Computed values

DFT-r2SCAN predicts that GaAs (F-43m) with Sb on 1.56% of the As sites (3.4×10²⁰ cm⁻³) (periodic array of neutral dopants, at the undoped r2SCAN lattice, no spin-orbit coupling) (remark: not checked against measurements) has a dopant scattering potential for electrons (rms matrix element times cell volume, between states 0.96 Å⁻¹ apart and 0.43 eV from the band edge) of 46 eV Å³. r²SCAN with semicore states gives an O atom (bonded to 3 In at 2.09 to 2.23 Å) in amorphous InGaZnO_x (In/Ga/Zn molar ratio 10/1/1) (pristine structure from quench run 6) (remark: such values missed their lab check; a learned potential made the glass) a quadrupole coupling C_Q of ¹⁷O of 5.36 MHz.